Relaxed structures from a DFT study of C on O's site next to Ta on Hf's site in HfZrO4 (Pc); polar orthorhombic phase, Hf and Zr in alternate (001) planes, at a 4-fold site of O

They can include metastable forms, forms that only their symmetry keeps from distorting, and reference structures, such as a clean host or a free molecule. Many lattices were held, and may come from another functional. Learned potentials proposed many of the starting structures, and made any amorphous part.

A supercell with the defect (1 C, 15 Hf, 63 O, 1 Ta and 16 Zr atoms, charge -3), relaxed in r2SCAN:
96
Lattice="10.5309 0 -0.0159 -0.0154 5.0511 10.1562 5.2654 -10.1022 -0.008" pbc="T T T"
Hf 5.447 -8.932 -0.005
Hf 2.802 -1.205 0.005
Hf 8.075 -1.229 0.033
Ta 5.812 -3.815 0.091
O 11.957 -5.243 1.247
O 9.338 -4.893 1.241
O 4.099 -4.818 1.173
O 6.648 -0.22 1.226
O 9.306 0.217 1.243
O 1.41 -0.213 1.271
O 4.025 0.203 1.251
O 6.644 -5.373 1.388
O 11.213 -7.948 1.795
O 8.591 -7.226 1.828
O 13.847 -7.192 1.814
O 11.2 -2.903 1.81
O 5.92 -7.978 1.858
O 3.272 -2.132 1.859
O 8.591 -2.078 1.886
O 5.87 -2.926 2.019
Zr 5.086 -6.2 2.526
Zr 10.362 -6.236 2.536
Zr 7.71 -3.858 2.468
Zr 13.021 -3.877 2.501
Zr 5.074 -1.165 2.541
Zr 10.389 -1.178 2.533
Zr 2.455 1.205 2.531
Zr 7.743 1.177 2.49
O 11.766 -5.25 3.804
O 3.86 -4.853 3.8
O 9.149 -4.859 3.808
O 1.226 -0.177 3.83
O 6.51 -0.197 3.76
O 3.849 0.182 3.789
O 9.134 0.208 3.792
O 6.499 -5.244 3.869
O 12.455 -7.911 4.287
O 9.794 -7.251 4.326
O 12.447 -2.868 4.334
O 15.085 -7.23 4.357
O 7.194 -2.86 4.412
O 4.553 -2.163 4.404
O 9.841 -2.182 4.376
O 1.93 2.189 4.413
Hf 8.09 -1.18 5.043
Hf 5.434 1.154 5.006
Hf 8.099 -6.195 5.096
Hf 13.342 -6.238 5.068
Hf 5.472 -3.85 5.098
Hf 10.706 -3.905 5.08
Hf 2.807 -1.186 5.084
Hf 10.702 1.188 5.06
O 11.992 -5.224 6.331
O 14.605 -4.856 6.311
O 6.663 -0.204 6.252
O 11.937 -0.192 6.319
O 4.047 0.22 6.286
O 9.312 0.173 6.298
O 6.702 -5.244 6.37
O 9.356 -4.888 6.355
O 5.953 2.192 6.697
O 8.601 2.894 6.849
O 5.948 -2.902 6.939
O 11.207 -2.87 6.864
O 3.287 -2.181 6.855
O 8.57 -2.17 6.872
O 0.657 2.16 6.903
O 3.334 2.889 6.941
Zr 15.597 -6.238 7.59
Zr 7.74 -3.866 7.643
Zr 12.998 -3.85 7.615
Zr 10.356 -1.17 7.585
Zr 7.664 1.121 7.581
Zr 2.462 1.174 7.597
Zr 5.118 -1.114 7.66
Zr 5.191 3.74 7.738
O 3.653 0.03 8.749
O 6.455 -5.266 8.906
O 11.678 -5.092 8.863
O 9.087 -4.928 8.901
O 14.345 -4.901 8.878
O 11.687 -0.2 8.889
C 6.485 -0.092 8.95
O 9.169 0.246 8.851
O 6.932 2.564 9.042
O 12.404 -2.826 9.442
O 4.503 -2.247 9.448
O 9.751 -2.194 9.381
O 7.188 -2.912 9.506
O 1.876 2.176 9.451
O 4.532 2.78 9.547
O 9.753 2.839 9.465
Hf 10.646 -3.848 10.131
Hf 13.328 -1.156 10.123
Hf 8.035 -1.095 10.12
Hf 10.683 1.148 10.129

A supercell with the defect (1 C, 15 Hf, 63 O, 1 Ta and 16 Zr atoms, charge -3), relaxed in HSE06:
96
Lattice="10.5309 0 -0.0159 -0.0154 5.0511 10.1562 5.2654 -10.1022 -0.008" pbc="T T T"
Hf 5.447 -8.924 0.009
Hf 2.802 -1.215 0.018
Hf 8.083 -1.239 0.044
Ta 5.821 -3.815 0.097
O 9.343 -4.902 1.247
O 4.107 -4.832 1.18
O 6.666 -0.207 1.227
O 11.966 -5.233 1.251
O 1.425 -0.203 1.281
O 4.041 0.192 1.257
O 9.322 0.201 1.251
O 6.644 -5.368 1.399
O 5.933 -7.965 1.848
O 11.225 -7.931 1.783
O 8.601 -7.24 1.819
O 13.862 -7.212 1.8
O 11.213 -2.886 1.794
O 3.287 -2.147 1.85
O 8.611 -2.095 1.874
O 5.886 -2.904 2.009
Zr 5.085 -6.201 2.534
Zr 10.356 -6.24 2.544
Zr 7.703 -3.858 2.466
Zr 13.016 -3.876 2.509
Zr 10.391 -1.18 2.545
Zr 2.456 1.21 2.542
Zr 7.742 1.177 2.497
Zr 5.074 -1.162 2.55
O 11.748 -5.238 3.802
O 3.841 -4.87 3.798
O 9.132 -4.871 3.809
O 1.212 -0.164 3.833
O 6.494 -0.18 3.762
O 3.837 0.172 3.792
O 9.118 0.194 3.794
O 6.482 -5.231 3.875
O 12.449 -7.9 4.273
O 9.788 -7.26 4.314
O 15.078 -7.242 4.343
O 12.439 -2.856 4.315
O 7.189 -7.903 4.39
O 7.188 -2.847 4.398
O 4.546 -2.174 4.388
O 9.836 -2.19 4.366
Hf 5.435 1.162 5.021
Hf 8.099 -6.198 5.105
Hf 13.343 -6.243 5.076
Hf 10.705 -3.903 5.088
Hf 5.476 -3.841 5.109
Hf 2.808 -1.194 5.092
Hf 8.09 -1.187 5.055
Hf 10.701 1.193 5.068
O 12.013 -5.204 6.327
O 14.626 -4.87 6.316
O 6.679 -0.185 6.26
O 11.949 -0.181 6.326
O 4.061 0.205 6.292
O 9.325 0.163 6.305
O 6.721 -5.229 6.38
O 9.374 -4.906 6.36
O 5.966 2.209 6.697
O 3.299 -2.201 6.838
O 8.613 2.883 6.84
O 5.961 -2.883 6.927
O 11.218 -2.853 6.851
O 8.582 -2.185 6.863
O 0.669 2.177 6.889
O 3.343 2.869 6.928
Zr 15.597 -6.238 7.599
Zr 12.992 -3.846 7.624
Zr 10.354 -1.172 7.593
Zr 7.663 1.128 7.596
Zr 2.456 1.174 7.605
Zr 7.735 -3.861 7.658
Zr 5.113 -1.114 7.671
Zr 5.182 3.739 7.749
O 3.631 0.005 8.739
O 6.434 -5.252 8.911
O 11.648 -5.073 8.85
O 9.063 -4.941 8.905
O 14.322 -4.917 8.879
O 11.671 -0.187 8.89
O 9.16 0.233 8.852
C 6.481 -0.085 8.954
O 6.93 2.574 9.049
O 12.396 -2.815 9.426
O 4.496 -2.259 9.431
O 9.741 -2.204 9.368
O 1.868 2.185 9.434
O 9.748 2.827 9.448
O 7.178 -2.902 9.493
O 4.528 2.774 9.532
Hf 10.644 -3.841 10.137
Hf 13.328 -1.162 10.132
Hf 8.028 -1.091 10.125
Hf 10.68 1.15 10.135

A supercell with the defect (1 C, 15 Hf, 63 O, 1 Ta and 16 Zr atoms, charge -3), relaxed in PBEsol:
96
Lattice="10.5309 0 -0.0159 -0.0154 5.0511 10.1562 5.2654 -10.1022 -0.008" pbc="T T T"
Hf 5.448 -8.929 -0.006
Hf 2.8 -1.205 0.006
Hf 8.074 -1.235 0.036
Ta 5.802 -3.814 0.087
O 4.1 -4.813 1.176
O 6.649 -0.215 1.233
O 11.957 -5.242 1.256
O 9.34 -4.892 1.254
O 1.411 -0.209 1.279
O 4.025 0.202 1.258
O 9.306 0.216 1.252
O 6.646 -5.359 1.392
O 11.218 -7.942 1.791
O 8.595 -7.227 1.825
O 13.852 -7.195 1.809
O 11.206 -2.895 1.806
O 5.926 -7.968 1.852
O 3.278 -2.137 1.855
O 8.596 -2.083 1.886
O 5.888 -2.914 1.995
Zr 5.082 -6.193 2.523
Zr 10.362 -6.238 2.537
Zr 7.715 -3.86 2.475
Zr 13.016 -3.877 2.504
Zr 5.071 -1.164 2.54
Zr 10.385 -1.173 2.532
Zr 2.452 1.207 2.532
Zr 7.742 1.175 2.489
O 11.764 -5.25 3.809
O 3.858 -4.853 3.804
O 9.146 -4.857 3.815
O 1.224 -0.177 3.834
O 6.51 -0.199 3.763
O 3.847 0.182 3.792
O 9.133 0.21 3.798
O 6.499 -5.243 3.87
O 12.454 -7.913 4.283
O 9.794 -7.25 4.321
O 12.447 -2.871 4.33
O 15.086 -7.227 4.351
O 7.192 -2.86 4.399
O 4.553 -2.164 4.395
O 9.841 -2.181 4.37
O 1.931 2.187 4.407
Hf 8.092 -1.181 5.042
Hf 5.435 1.152 5.003
Hf 8.1 -6.196 5.098
Hf 13.343 -6.241 5.068
Hf 5.473 -3.851 5.098
Hf 10.706 -3.906 5.083
Hf 2.806 -1.186 5.083
Hf 10.701 1.189 5.061
O 11.991 -5.225 6.338
O 14.603 -4.858 6.319
O 6.659 -0.206 6.26
O 11.936 -0.192 6.328
O 4.046 0.217 6.292
O 9.31 0.173 6.308
O 6.701 -5.242 6.378
O 9.358 -4.894 6.366
O 5.955 2.19 6.696
O 5.953 -2.897 6.933
O 11.211 -2.867 6.863
O 3.291 -2.186 6.853
O 8.575 -2.176 6.866
O 0.66 2.165 6.9
O 3.336 2.884 6.937
O 8.601 2.888 6.851
Zr 15.591 -6.237 7.592
Zr 7.738 -3.866 7.644
Zr 12.996 -3.855 7.615
Zr 10.354 -1.17 7.585
Zr 7.655 1.116 7.584
Zr 2.459 1.174 7.597
Zr 5.111 -1.115 7.654
Zr 5.189 3.737 7.738
O 3.654 0.034 8.753
O 6.454 -5.267 8.91
O 11.678 -5.097 8.866
O 9.086 -4.93 8.906
O 14.344 -4.899 8.883
O 11.686 -0.202 8.895
O 9.166 0.248 8.855
C 6.481 -0.098 8.951
O 6.92 2.561 9.038
O 12.403 -2.83 9.434
O 4.502 -2.242 9.441
O 9.75 -2.192 9.376
O 1.874 2.175 9.443
O 7.187 -2.908 9.496
O 4.527 2.772 9.54
O 9.753 2.842 9.457
Hf 10.646 -3.848 10.129
Hf 13.325 -1.159 10.121
Hf 8.037 -1.087 10.121
Hf 10.683 1.15 10.13

A supercell with the defect (1 C, 15 Hf, 63 O, 1 Ta and 16 Zr atoms, charge -3), relaxed in RPBE:
96
Lattice="10.5309 0 -0.0159 -0.0154 5.0511 10.1562 5.2654 -10.1022 -0.008" pbc="T T T"
Hf 8.063 -1.255 0.04
Hf 2.8 -1.202 -0.004
Ta 5.809 -3.81 0.076
O 11.945 -5.256 1.246
O 9.326 -4.88 1.241
O 4.087 -4.8 1.173
O 6.626 -0.236 1.227
O 4.008 0.215 1.249
O 9.289 0.224 1.238
O 1.394 -0.221 1.266
O 6.635 -5.372 1.37
O 11.2 -7.96 1.816
O 8.579 -7.213 1.843
O 13.835 -7.178 1.831
O 11.189 -2.913 1.831
O 5.907 -7.985 1.873
O 3.259 -2.122 1.879
O 8.575 -2.068 1.922
O 5.857 -2.944 2.033
Zr 5.081 -6.198 2.517
Zr 10.359 -6.232 2.526
Zr 7.711 -3.865 2.463
Zr 13.02 -3.883 2.492
Zr 5.07 -1.166 2.529
Zr 10.387 -1.17 2.524
Zr 2.451 1.204 2.52
Zr 7.74 1.173 2.475
O 6.525 -0.219 3.75
O 11.776 -5.266 3.798
O 3.872 -4.838 3.796
O 9.16 -4.842 3.799
O 1.237 -0.193 3.821
O 3.857 0.193 3.778
O 9.146 0.226 3.782
O 6.512 -5.263 3.853
O 12.473 -7.935 4.296
O 9.808 -7.233 4.332
O 15.103 -7.207 4.369
O 7.213 -2.888 4.426
O 12.467 -2.893 4.352
O 9.862 -2.162 4.393
O 4.573 -2.144 4.42
O 1.948 2.168 4.426
Hf 8.092 -1.181 5.029
Hf 5.434 1.149 4.988
Hf 8.1 -6.195 5.088
Hf 13.339 -6.24 5.062
Hf 5.47 -3.857 5.087
Hf 10.707 -3.907 5.075
Hf 2.807 -1.187 5.079
Hf 10.702 1.187 5.053
O 6.643 -0.227 6.248
O 11.972 -5.242 6.337
O 14.584 -4.843 6.311
O 11.923 -0.203 6.316
O 4.032 0.232 6.285
O 9.295 0.183 6.293
O 6.682 -5.259 6.365
O 9.34 -4.876 6.356
O 5.941 2.181 6.694
O 11.199 -2.881 6.886
O 3.277 -2.165 6.884
O 8.559 -2.16 6.889
O 11.18 2.149 6.907
O 8.595 2.894 6.86
O 5.934 -2.914 6.957
O 3.325 2.902 6.962
Zr 15.589 -6.236 7.582
Zr 7.734 -3.871 7.631
Zr 12.998 -3.855 7.613
Zr 10.352 -1.167 7.573
Zr 5.119 -1.109 7.649
Zr 7.655 1.11 7.564
Zr 2.465 1.171 7.587
Zr 5.194 3.742 7.728
O 3.687 0.075 8.762
O 9.174 0.265 8.839
O 6.466 -5.282 8.896
O 11.69 -5.106 8.865
O 9.098 -4.914 8.893
O 14.356 -4.891 8.874
O 11.704 -0.217 8.879
C 6.49 -0.099 8.937
O 6.924 2.556 9.014
O 9.77 -2.171 9.393
O 7.202 -2.924 9.512
O 12.426 -2.847 9.464
O 4.521 -2.221 9.461
O 1.891 2.157 9.465
O 9.766 2.855 9.481
O 4.54 2.792 9.565
Hf 5.426 -3.885 10.137
Hf 10.646 -3.848 10.123
Hf 8.035 -1.091 10.106
Hf 13.334 -1.147 10.111
Hf 10.686 1.147 10.121
